First-principles data

| Formula | Symmetry | Case | Method | Remark | Work function [eV] |
|---|---|---|---|---|---|
| NiScMg | - | thin film exposing the (001) face, slab thickness of about 8 Å, surface indexed in the ordered cell | DFT-LDA | - | 3.81 |
| MoWGe2 | P-6m2 | (11-20)-oriented surface, d_slab = 6.3 Å | HSE06 hybrid DFT | - | 4.43 |
| Ga3PtRu2 | P4/mmm | (110)-oriented surface, d_slab = 8.6 Å | HSE06 hybrid DFT | - | 4.96 |
| Pt3Al2 | P63/mmc | (0001) surface, 6.5 Å film | r2SCAN+SOC | - | 4.84 |
| Ir3Ru | P4/mmm | (110)-oriented surface, d_slab = 5.7 Å | r2SCAN+SOC | - | 5.29 |
| In3Zr | - | thin film exposing the (100) face, slab thickness of about 11 Å | HSE06 hybrid DFT | - | 4.22 |
| AuY | - | thin film exposing the (100) face, slab thickness of about 11 Å | r2SCAN meta-GGA | - | 3.34 |
| Ti2Hf2Se5Te3 | Pm | 2D form, N = 3 layers | optPBE-vdW | - | 5.20 |
| Os2NpSi2 | I4/mmm | (100)-oriented surface, d_slab = 6.2 Å | r2SCAN meta-GGA | doubtful: the cell isn't fully relaxed | 4.30 |
| Ga2MoTi3 | P4/mmm | (110)-oriented surface, d_slab = 11.3 Å | DFT (PBEsol) | - | 4.52 |
| L12 Pd3V | - | (111)-oriented surface, d_slab = 6.6 Å | DFT (PBEsol) | doubtful: the cells may be in different spin or electronic states, so their differences needn't come from the stated change | 5.03 |
| Al2CuSc3 | - | thin film exposing the (101) face, ≈12-Å-thick layer, film plane {310} in the underlying cubic frame | DFT (PBEsol) | - | 3.55 |
| ZnCo3 | P-6m2 | (11-20)-oriented surface, d_slab = 7.5 Å | HSE12s | doubtful: the cells may be in different spin or electronic states, so their differences needn't come from the stated change | 4.24 |
| Lu2BiO2 | - | (101) film, about 7 Å thick (on the ordered crystal's own axes), with Sc for the outermost Lu | HSE12+SOC | doubtful | 2.93 |
| Au4Si | C222_1 | (100)-oriented surface, d_slab = 11.7 Å | r2SCAN+SOC | - | 4.90 |
| Sn5AuP4 | I4/mmm | (100)-oriented surface, d_slab = 7.8 Å | r2SCAN+SOC | - | 4.75 |